DFT results

Q: What does GGA-PBEsol give for a neutral calcium-on-gallium antisite (8-fold site) in Ga3IrCa (I4mm) (25 atoms per supercell)?
A: The density of states within about 0.4 eV of the Fermi level is 0.469 states/eV per atom.

Task: estimate the r²SCAN result for Sc3Sb2Te (P6_3/mmc).
Answer: density of states within about 0.4 eV of the Fermi level 0.418 states/eV per atom

Task: estimate the r²SCAN result for substitutional antimony on the silicon site (site 4 of 5) in Ta3Si5C8 (Pm) (1 out of 10).
Answer: density of states within about 0.4 eV of the Fermi level 0.281 states/eV per atom

Q: What does GGA-PBEsol give for substitutional chromium on the manganese site in Mn2YSi2 (I4/mmm) (1 out of 10)?
A: The density of states within about 0.4 eV of the Fermi level is 0.671 states/eV per atom, the spin polarisation near the Fermi level is 2.29 %, the net spin moment of the cell is 16.25 μB and the largest spin moment on one atom is 1.796 μB.

Q: What does r²SCAN give for Ga3Sr2 (Fdd2)?
A: The density of states within about 0.4 eV of the Fermi level is 0.484 states/eV per atom.

Task: estimate the MS-B86bl result for a neutral aluminum-on-phosphorus antisite (next to 4 In) in AlIn3N2P2 (P3m1) (32 atoms per supercell).
Answer: density of states within about 0.4 eV of the Fermi level 0.062 states/eV per atom

Q: What does HSE give for Mg substituting for Ni in PdNi2Se2 (C2/m) (1 in 16)?
A: The density of states within about 0.4 eV of the Fermi level is 0.473 states/eV per atom.

Q: What does r2SCAN+SOC give for a neutral tellurium-on-germanium antisite in Y8Ge3SbTe4 (R-3m) (32 atoms per supercell)?
A: The density of states within about 0.4 eV of the Fermi level is 0.265 states/eV per atom.

Task: estimate the HISS result for Au5Ta (Amm2).
Answer: density of states within about 0.4 eV of the Fermi level 0.388 states/eV per atom

Task: estimate the GGA-PBEsol result for Mn substituting for Ge in Ni2Ge (P63/mmc) (1 in 12).
Answer: density of states within about 0.4 eV of the Fermi level 0.588 states/eV per atom, spin polarisation near the Fermi level 0.59 %, net spin moment of the cell 4.629 μB and largest spin moment on one atom 3.402 μB

Task: estimate the HSE result for Ti2TaNb8 (C2/m).
Answer: density of states within about 0.4 eV of the Fermi level 1.192 states/eV per atom

Q: What does HSE give for substitutional sulfur on the selenium site (next to 1 Mg and 3 Sc) in Sc4YMgSe8 (R3m) (1 out of 16)?
A: The density of states within about 0.4 eV of the Fermi level is 0.399 states/eV per atom.

Q: What does WC give for substitutional iron on the vanadium site in L12 Rh3V (with 25% iron)?
A: The density of states within about 0.4 eV of the Fermi level is 0.833 states/eV per atom, the spin polarisation near the Fermi level is 7.66 %, the net spin moment of the cell is 3.843 μB and the largest spin moment on one atom is 3.085 μB.

Q: What does HISS give for a neutral silicon-site vacancy (next to 4 Si, 2 Ta, 1 Ti and 1 V) in VTa2TiSi8 (C2) (36 atoms per supercell)?
A: The density of states within about 0.4 eV of the Fermi level is 0.289 states/eV per atom.

Q: What does r²SCAN give for TiNbGaAl (Pmmm)?
A: The density of states within about 0.4 eV of the Fermi level is 0.518 states/eV per atom.

Task: estimate the r2SCAN+SOC result for a neutral zirconium-site vacancy (site 1 of 2) in TaZr3N4 (R-3m) (32 atoms per supercell).
Answer: density of states within about 0.4 eV of the Fermi level 0.269 states/eV per atom

Task: estimate the HSE12s result for Ag substituting for Nb (12-fold site) in Nb3B4 (C2/m) (1 in 15).
Answer: density of states within about 0.4 eV of the Fermi level 0.195 states/eV per atom

Task: estimate the GGA-PBEsol result for substitutional hafnium on the vanadium site in Ru5VTa2 (Pbam) (1 out of 4).
Answer: density of states within about 0.4 eV of the Fermi level 0.593 states/eV per atom

Q: What does r²SCAN give for Al3TiHf12 (P4/mmm)?
A: The density of states within about 0.4 eV of the Fermi level is 0.933 states/eV per atom.

Q: What does HSE give for substitutional phosphorus on the tellurium site (site 1 of 3) in Y3GeTe2 (C2/m) (1 out of 12)?
A: The density of states within about 0.4 eV of the Fermi level is 0.255 states/eV per atom.

Task: estimate the HSE result for a neutral native selenium interstitial in Pd5Se8 (I-4m2) (26 atoms per supercell).
Answer: density of states within about 0.4 eV of the Fermi level 0.298 states/eV per atom

Q: What does GGA-PBEsol give for substitutional iridium on the platinum site in NiPtRh2 (P4/mmm) (1 out of 8)?
A: The density of states within about 0.4 eV of the Fermi level is 1.434 states/eV per atom, the net spin moment of the cell is 14.01 μB and the largest spin moment on one atom is 0.823 μB.

Q: What does r²SCAN give for a neutral Au-on-Zr antisite in ZrAuGa (P3m1) (54-atom cell)?
A: The density of states within about 0.4 eV of the Fermi level is 0.333 states/eV per atom.

Q: What does r²SCAN give for Ta substituting for Nb (site 2 of 2) in Ti5Nb3CN7 (Cm) (1 in 6)?
A: The density of states within about 0.4 eV of the Fermi level is 0.397 states/eV per atom.

Q: What does GGA-PBEsol give for substitutional strontium on the calcium site in RhLa2CaBa (P2/m) (1 out of 6)?
A: The density of states within about 0.4 eV of the Fermi level is 1.138 states/eV per atom.

Q: What does HSEsol give for Mo substituting for Ir in L10 VIr (P4/mmm) (1 in 16)?
A: The density of states within about 0.4 eV of the Fermi level is 0.527 states/eV per atom.

Q: What does GGA-PBEsol give for NiPt4La (P-31m)?
A: The density of states within about 0.4 eV of the Fermi level is 0.752 states/eV per atom.

Q: What does r²SCAN give for Al2Ag3Au8 (Cmmm)?
A: The density of states within about 0.4 eV of the Fermi level is 0.297 states/eV per atom.

Task: estimate the r2SCAN-L result for Ag10Pd7Cu (P1) (distant dopant pair).
Answer: density of states within about 0.4 eV of the Fermi level 0.359 states/eV per atom

Q: What does GGA-PBEsol give for substitutional iron on the nickel site (next to 4 Cu and 8 Ni) in CuNi3 (C2/m) (1 out of 27)?
A: The density of states within about 0.4 eV of the Fermi level is 1.254 states/eV per atom, the spin polarisation near the Fermi level is -52.12 %, the net spin moment of the cell is 16.27 μB and the largest spin moment on one atom is 2.842 μB.

Q: What does r2SCAN+rVV10 give for In6AuSr2 (P-3m1)?
A: The density of states within about 0.4 eV of the Fermi level is 0.479 states/eV per atom.

Q: What does r2SCAN+rVV10 give for substitutional iridium on the platinum site (site 2 of 4) in Pt8Y3Ca (P3m1) (1 out of 24)?
A: The density of states within about 0.4 eV of the Fermi level is 0.594 states/eV per atom.